{"compound": "Ba1 Bi2 Rh2", "space_group": "I4/mmm, tetragonal", "method": "r2SCAN+rVV10", "N(E) within ~0.2 eV of EF [states/eV per atom]": 0.950}
{"compound": "LiAc2OsSe6", "space_group": "Fm-3m", "method": "LDA", "N(E) within ~0.2 eV of EF [states/eV per atom]": 0.915, "elastic stiffness coefficient c11 [GPa]": 100.7, "elastic stiffness coefficient c12 [GPa]": 61.05, "elastic stiffness coefficient c44 [GPa]": -4.69}
{"compound": "Co5 Fe2 Ni1", "space_group": "I4/mmm, tetragonal", "system": "-3% uniaxial strain along [001]", "method": "BEEF-vdW", "N(E) within ~0.2 eV of EF [states/eV per atom]": 0.960, "spin polarisation near the Fermi level [%]": -69.04, "largest local spin magnetic moment μ_spin [Bohr magnetons]": 2.669, "E_MCA (positive: easy axis, negative: easy plane) [meV atom⁻¹]": 0.005, "magnetocrystalline anisotropy energy per unit volume (positive values favor an easy axis) [MJ/m³]": 0.075, "atomic orbital magnetic moment (most magnetic element) [Bohr magnetons]": 0.055}
{"compound": "SiTe", "space_group": "Imma", "method": "LDA", "N(E) within ~0.2 eV of EF [states/eV per atom]": 0.195, "average Fermi velocity [10⁵ m/s]": 3.703}
{"compound": "SrPd2GaAl", "space_group": "I-4m2", "method": "r2SCAN", "N(E) within ~0.2 eV of EF [states/eV per atom]": 0.470}
{"compound": "Ga1 Mn1 Ni2", "space_group": "I4/mmm, tetragonal", "system": "at 15 GPa", "method": "N12", "N(E) within ~0.2 eV of EF [states/eV per atom]": 0.679, "average Fermi velocity [10⁵ m/s]": 2.920, "spin polarisation near the Fermi level [%]": -33.78, "largest local spin magnetic moment μ_spin [Bohr magnetons]": 2.984, "E_MCA (positive: easy axis, negative: easy plane) [meV atom⁻¹]": -0.163, "magnetocrystalline anisotropy energy per unit volume (positive values favor an easy axis) [MJ/m³]": -2.417, "expt.": "Ga1 Mn1 Ni2 (tetragonal martensite) at ambient pressure: ordered moment = 2.83 μB (for Mn, extrapolated to 0 K by fit, polarised neutron scattering), magnetic anisotropy constant = 0.117 MJ/m³ (single crystal, below 276 K)"}
{"compound": "Cr1 Os3", "space_group": "Pmmn, orthorhombic", "method": "LDA", "N(E) within ~0.2 eV of EF [states/eV per atom]": 0.799}
{"compound": "Au3 La2 Pd2", "space_group": "C2/m, monoclinic", "method": "TASK", "N(E) within ~0.2 eV of EF [states/eV per atom]": 0.364}
{"compound": "Hf1 Sb4 Sr2 Zr1", "space_group": "P2/m, monoclinic", "system": "on the lattice of Ca2HfZrSb4", "method": "LDA", "N(E) within ~0.2 eV of EF [states/eV per atom]": 0.203}
{"compound": "Co1 Mn1", "space_group": "Pnma, orthorhombic", "method": "PBEsol", "N(E) within ~0.2 eV of EF [states/eV per atom]": 1.089, "isotropic shear modulus μ (Hill approximation) [GPa]": 178.5, "aggregate Young's modulus Y (VRH) [GPa]": 449.4, "Poisson's ratio from the Hill-averaged bulk and shear moduli": 0.259, "polycrystalline longitudinal elastic wave velocity vl [km/s]": 7.620, "transverse sound velocity vt of the polycrystalline aggregate [km/s]": 4.347}
{"compound": "Al2 C3 Zr5", "space_group": "R-3m, rhombohedral", "method": "PBEsol", "N(E) within ~0.2 eV of EF [states/eV per atom]": 0.302}
{"compound": "Cr3Si-type Nb3Si", "system": "-2.25% biaxial strain in the (001) plane, other dimensions held", "method": "OFR2", "N(E) within ~0.2 eV of EF [states/eV per atom]": 1.204, "strain energy Es [meV atom⁻¹]": 25.25, "average in-plane stress (σxx + σyy)/2 (tensile > 0) [GPa]": -11.49}
{"compound": "S6 Sn1 Ta1 Ti1", "space_group": "P3m1, trigonal", "system": "+1% uniaxial strain along [11-20]", "method": "r2SCAN", "N(E) within ~0.2 eV of EF [states/eV per atom]": 0.313}
{"compound": "Ru2 Si1", "space_group": "Fm-3m, cubic", "method": "HSE06", "N(E) within ~0.2 eV of EF [states/eV per atom]": 0.800, "average Fermi velocity [10⁵ m/s]": 6.602}
{"compound": "Fe1 Ge1 Ir2", "space_group": "Fm-3m, cubic", "method": "r2SCAN", "N(E) within ~0.2 eV of EF [states/eV per atom]": 1.025, "average Fermi velocity [10⁵ m/s]": 2.958, "spin polarisation near the Fermi level [%]": -39.80, "largest local spin magnetic moment μ_spin [Bohr magnetons]": 3.242}
{"compound": "Au2 Nb1 Zn1", "space_group": "Fm-3m, cubic", "method": "LAK", "N(E) within ~0.2 eV of EF [states/eV per atom]": 0.529, "average Fermi velocity [10⁵ m/s]": 4.265}
{"compound": "HfTiBr6", "space_group": "P-31m", "system": "+4.5% biaxial strain in the (11-20) plane, other dimensions held", "method": "r2SCAN+D3(BJ)", "remark": "doubtful: the run may have ended in a false, metastable or unconverged electronic or spin state", "N(E) within ~0.2 eV of EF [states/eV per atom]": 0.746, "spin polarisation near the Fermi level [%]": 76.57, "largest local spin magnetic moment μ_spin [Bohr magnetons]": 1.046, "strain energy Es [meV atom⁻¹]": 11.63, "average in-plane stress (σxx + σyy)/2 (tensile > 0) [GPa]": 1.336}
{"compound": "Fe1 Mn3 Ni3", "space_group": "R3m, rhombohedral", "system": "+1.6% uniaxial strain along [0001], other dimensions held", "method": "r2SCAN", "N(E) within ~0.2 eV of EF [states/eV per atom]": 1.501, "strain energy Es [meV atom⁻¹]": 4.078, "uniaxial stress σ (positive in tension) [GPa]": 7.653}
{"compound": "Cu3Ti", "space_group": "Pmmn", "method": "r2SCAN", "N(E) within ~0.2 eV of EF [states/eV per atom]": 0.617}
{"compound": "MnPtPd2", "space_group": "P4/mmm", "method": "PBEsol+SOC", "N(E) within ~0.2 eV of EF [states/eV per atom]": 0.984, "largest local spin magnetic moment μ_spin [Bohr magnetons]": 3.669, "largest absolute orbital contribution to an atom's magnetic moment [Bohr magnetons]": 0.045}
{"compound": "Al3 La1 Pd4", "space_group": "C2/m, monoclinic", "system": "+1% biaxial strain in the (0001) plane", "method": "r2SCAN", "N(E) within ~0.2 eV of EF [states/eV per atom]": 0.457, "strain energy Es [meV atom⁻¹]": 2.229, "average in-plane stress (σxx + σyy)/2 (tensile > 0) [GPa]": 2.133}
{"compound": "Mo6 Ta1", "space_group": "Fmmm, orthorhombic", "method": "MS-PBEl", "N(E) within ~0.2 eV of EF [states/eV per atom]": 0.494}
{"compound": "Al1 B4 N1 P4", "space_group": "R3m, rhombohedral", "system": "at 5 GPa", "method": "HSE06", "N(E) within ~0.2 eV of EF [states/eV per atom]": 0.129}
{"compound": "As1 B1 Ba1 Ir2", "space_group": "I4mm, tetragonal", "system": "+3.6% shear strain between [110] and [001]", "method": "LDA", "N(E) within ~0.2 eV of EF [states/eV per atom]": 0.278, "strain energy Es [meV atom⁻¹]": 3.796, "shear stress τ [GPa]": 1.827}
{"compound": "RuNi3Pt2", "space_group": "P3m1", "system": "on the lattice of RuNi3Cu2", "method": "PBEsol", "N(E) within ~0.2 eV of EF [states/eV per atom]": 1.405, "spin polarisation near the Fermi level [%]": -37.78, "largest local spin magnetic moment μ_spin [Bohr magnetons]": 0.561, "E_MCA (positive: easy axis, negative: easy plane) [meV atom⁻¹]": -0.049, "magnetocrystalline anisotropy energy per unit volume (positive values favor an easy axis) [MJ/m³]": -0.686, "atomic orbital magnetic moment (most magnetic element) [Bohr magnetons]": 0.032}
{"compound": "Hf1 N2 Si1 Zr4", "space_group": "P-6m2, hexagonal", "method": "vdW-DF3-opt2", "N(E) within ~0.2 eV of EF [states/eV per atom]": 0.584}
{"compound": "Ca1 Fe1 Ge2 Ru1", "space_group": "I-4m2, tetragonal", "method": "LDA", "N(E) within ~0.2 eV of EF [states/eV per atom]": 0.837, "spin polarisation near the Fermi level [%]": -50.99, "largest local spin magnetic moment μ_spin [Bohr magnetons]": 1.421}
{"compound": "S", "space_group": "I4/mmm", "method": "rev-vdW-DF2", "N(E) within ~0.2 eV of EF [states/eV per atom]": 0.336, "average Fermi velocity [10⁵ m/s]": 8.558, "isotropic shear modulus μ (Hill approximation) [GPa]": 13.16, "aggregate Young's modulus Y (VRH) [GPa]": 34.05, "elastic stiffness coefficient c11 [GPa]": 100.5, "elastic stiffness coefficient c12 [GPa]": 0.87, "expt.": "S (Fddd): Young's modulus = 19.5 GPa; S (orthorhombic, Fddd): shear modulus = 5.3 GPa (single crystal, 298 K, isotropic average)"}
{"compound": "As1 In1 Sn1", "space_group": "I4mm, tetragonal", "method": "SCAN+rVV10", "N(E) within ~0.2 eV of EF [states/eV per atom]": 0.464, "average Fermi velocity [10⁵ m/s]": 10.11}
{"compound": "Ce2CN2O2", "space_group": "P-3m1", "system": "on the lattice of Sm2CN2O2", "method": "PBEsol+SOC", "N(E) within ~0.2 eV of EF [states/eV per atom]": 1.694, "largest local spin magnetic moment μ_spin [Bohr magnetons]": 0.825, "largest absolute orbital contribution to an atom's magnetic moment [Bohr magnetons]": 0.720}
{"compound": "Bi1 Te1", "space_group": "Fm-3m, cubic", "method": "N12-SX", "N(E) within ~0.2 eV of EF [states/eV per atom]": 0.713}
{"compound": "IrAg7", "space_group": "Fm-3m", "system": "at 9 GPa", "method": "r2SCAN", "N(E) within ~0.2 eV of EF [states/eV per atom]": 0.363}